Simulation summary

Crystal  Symmetry  System  Method  Computed bandgap [eV]  measured
C2Cd2Co3Ni3  P4mm, no. 99  +1.5% equibiaxial strain in (110)  PBE  0.00  -
GaAlNP  P3m1  +1.6% biaxial strain in the (0001) plane, other dimensions held  PBE+D3(BJ)  0.00  -
Cu3Mn3Sn2  P-6m2, no. 187  -  r2SCAN  0.00  -
alpha-quartz SiO2  P3121  -1% uniaxial strain along [0001]  PBE0@PBE  8.46  unstrained SiO2 (hexagonal, P3121): band gap = 8.9 eV (direct)
HfMoSi2C4  P3m1  -  PBE  0.00  -
Al3AsP2  Imm2, no. 44  -1.5% uniaxial strain parallel to [001]  revPBE  1.45  -
NaInF4  R-3m  -  PBEsol  4.13  -
Nb2W3  Fmmm  -  rev-vdW-DF2  0.00  -
Se5TaV  Pm, no. 6  -  GW (G0W0 from PBE)  1.07  -
β-GaS  P6_3/mmc, no. 194  -  PBE+D3(BJ)  1.55  band gap = 2.5 eV
Al6As2PSb3  P31m, no. 157  -  HSE06  0.90  -
BrNNb  Pmn2_1, no. 31  +0.5% uniaxial strain parallel to [100]  r2SCAN+D3(BJ)  0.00  -